compound, system, method, remark, result
Ce-doped polar orthorhombic Hf0.5Zr0.5O2 (Pca2₁) with Ce on 6.25% of cation sites, "(111)-oriented film at -1% epitaxial strain, biaxial, one Hf15Zr15Ce2O64 special quasirandom structure, uniform switching through the Pbcm phase, oxygen ions passing through the cation planes", GGA-PBEsol, not checked against measurements, barrier height for polarization switching 144.3 meV per formula unit; end-point energy difference of the switching path (final minus initial) at fixed dopant arrangement 3.0 meV per formula unit; P_s = ΔP/2 along the c axis 67.6 μC cm⁻²
wurtzite AlN with Gd on 33.3% of the cation sites, "(0001) film at -3% biaxial strain, one quasi-random Al32Gd16N48 cell, lowest unconstrained path found for polarization reversal in 48 formula units", r²SCAN, not checked against measurements; the path passes a structure below both polar states, barrier height for polarization switching 12.6 meV per formula unit
wurtzite AlN with Ca on 8.33% of the cation sites and Ge on 8.33% of the cation sites, "stress-free, one quasi-random Al40Ca4Ge4N48 cell, lowest unconstrained path found for polarization reversal in 48 formula units", HSE06 on r2SCAN+rVV10 geometries, not checked against measurements, barrier height for polarization switching 76.1 meV per formula unit
wurtzite GaN with 33.3% Sc on the cation sublattice, "(0001) thin film, +3% epitaxial strain, one Ga32Sc16N48 SQS supercell, lowest unconstrained path found for ferroelectric switching of 48 f.u.", HSE06 on r2SCAN+rVV10 geometries, not checked against measurements, barrier height for polarization switching 61.5 meV per formula unit
Zn-Ti co-doped wurtzite GaN with 16.7% Zn and 16.7% Ti on the cation sites, "zero pressure, single Ga32Zn8Ti8N48 SQS realization, uniform (no nucleation or domain walls) switching through the layered hexagonal structure", r²SCAN, not checked against measurements, barrier height for polarization switching 314.6 meV per formula unit; end-point energy difference of the switching path (final minus initial) at fixed dopant arrangement -0.2 meV per formula unit; P_s = ΔP/2 along the c axis 129.6 μC cm⁻²
polar orthorhombic (Pca21) HfO2 with Sc on 12.5% of the cation sites and Nb on 12.5% of the cation sites, "stress-free, one quasi-random Hf24Sc4Nb4O64 cell, uniform polarization reversal through the tetragonal structure", HSE06 on r2SCAN+rVV10 geometries, not checked against measurements, barrier height for polarization switching 65.5 meV per formula unit
polar Pca2₁ Hf0.5Zr0.5O2 containing Y on 6.25% of cation sites together with compensating O-site vacancies on 1.56% of O sites, "Hf15Zr15Y2O63 SQS (one configuration), (001) film strained biaxially by -1%, collective polarization reversal, o-t-o path", r2SCAN+rVV10, not checked against measurements, barrier height for polarization switching 45.3 meV per formula unit; end-point energy difference of the switching path (final minus initial) at fixed dopant arrangement 17.4 meV per formula unit; P_s = ΔP/2 along the c axis 51.4 μC cm⁻²
polar orthorhombic (Pca21) Hf0.5Zr0.5O2 with Ce on 12.5% of the cation sites, "stress-free, one quasi-random Hf14Zr14Ce4O64 cell, uniform polarization reversal with the polar and spacer layers swapping roles", HSE06 on r2SCAN+rVV10 geometries, "not checked against measurements; the band's highest image may be no saddle; may be too low, as this method's own top may lie elsewhere; another path to the same state is lower", barrier height for polarization switching 22.8 meV per formula unit
wurtzite AlN with 4.17% Er on the cation sublattice, "zero pressure, single Al46Er2N48 SQS realization, uniform (no nucleation or domain walls) switching through the layered hexagonal structure", r2SCAN+rVV10, not checked against measurements, barrier height for polarization switching 223.6 meV per formula unit; end-point energy difference of the switching path (final minus initial) at fixed dopant arrangement 0.0 meV per formula unit; P_s = ΔP/2 along the c axis 131.8 μC cm⁻²
Si-doped polar orthorhombic Hf0.5Zr0.5O2 (Pca2₁) with Si on 6.25% of cation sites, "(111) epitaxial film, biaxial strain of 0%, alloy modelled by one Hf15Zr15Si2O64 SQS, spatially uniform switching where the spacer layers turn polar and the polar layers turn into spacers", r²SCAN, not checked against measurements; another path to the same state is lower, barrier height for polarization switching 29.6 meV per formula unit
polar Pca2₁ HfO2 containing Co on 3.12% of cation sites together with compensating O-site vacancies on 1.56% of O sites, "zero stress, one Hf31CoO63 SQS supercell, coherent switching, oxygen moving across the cation planes, Pbcm pathway", HSE06 on r2SCAN+rVV10 geometries, not checked against measurements, barrier height for polarization switching 187.9 meV per formula unit
polar Pca2₁ HfO2 containing Er on 12.5% of cation sites together with compensating O-site vacancies on 3.12% of O sites, "zero stress, one Hf28Er4O62 SQS supercell, coherent switching, oxygen moving across the cation planes, Pbcm pathway", LDA, not checked against measurements, barrier height for polarization switching 177.7 meV per formula unit; end-point energy difference of the switching path (final minus initial) at fixed dopant arrangement 19.2 meV per formula unit; P_s = ΔP/2 along the c axis 70.7 μC cm⁻²
"Hf0.5Zr0.5O2 in the polar orthorhombic Pca2_1 structure with La replacing 3.12% and Sc replacing 3.12% of the cations, charge-balanced by vacancies on 1.56% of the O sites", "zero stress, one Hf15Zr15LaScO63 SQS supercell, coherent switching, oxygen moving across the cation planes, Pbcm pathway", r²SCAN, not checked against measurements, barrier height for polarization switching 153.8 meV per formula unit; end-point energy difference of the switching path (final minus initial) at fixed dopant arrangement -1.5 meV per formula unit; P_s = ΔP/2 along the c axis 67.2 μC cm⁻²
Pca2_1 ZrO2:Al with 6.25% Al on the cation sublattice and 1.56% compensating plus 1.56% uncompensated V_O on the O sublattice, "unstressed, a single quasi-random Zr30Al2O62 supercell, uniform P reversal in which polar and spacer layers trade places", HSE06 on r2SCAN+rVV10 geometries, not checked against measurements, barrier height for polarization switching 44.6 meV per formula unit
polar orthorhombic (Pca21) ZrO2 with Ti on 9.38% of the cation sites, "stress-free, one quasi-random Zr29Ti3O64 cell, uniform polarization reversal with oxygen crossing the cation planes, through Pbcm", LDA, not checked against measurements, barrier height for polarization switching 111.3 meV per formula unit; end-point energy difference of the switching path (final minus initial) at fixed dopant arrangement 0.3 meV per formula unit; P_s = ΔP/2 along the c axis 68.1 μC cm⁻²
"HfO2, polar orthorhombic Pca21 structure, O sublattice 3.12% vacant with no charge compensation", "(111) film at -2% biaxial strain, Hf32O62 cell, uniform polarization reversal with the polar and spacer layers swapping roles", r²SCAN, not checked against measurements, barrier height for polarization switching 64.0 meV per formula unit; end-point energy difference of the switching path (final minus initial) at fixed dopant arrangement 12.5 meV per formula unit; P_s = ΔP/2 along the c axis 56.8 μC cm⁻²